Simulation summary

We ran a mean-field microkinetic model on rev-vdW-DF2 (worse than guessing on published processes) on the Ti(CH3)Cl3/SiH3CH3 thermal ALD process for TiSi2 on Si-terminated C49 TiSi2(021) (a < c < b setting) (doses: 10 Pa for 2 s then 100 Pa for 10 s, with 5 s purges) (remark: this model missed its lab check; the model has no sink for the precursor's carbon, so any that stays limits growth; saturation is unsure, as dense layers rebuild the surface; no growth of TiSi2, with solid C favoured; that may be false, as this functional puts deposition too far uphill) and found that its net growth per cycle (GPC) of Si at 100 °C is 0.00 atoms/nm², its net growth per cycle (GPC) of Ti at 100 °C is 0.00 atoms/nm², its net growth per cycle (GPC) of Si at 200 °C is 0.00 atoms/nm², its net growth per cycle (GPC) of Ti at 200 °C is 0.00 atoms/nm², its net growth per cycle (GPC) of Si at 300 °C is 0.00 atoms/nm² and its net growth per cycle (GPC) of Ti at 300 °C is 0.00 atoms/nm².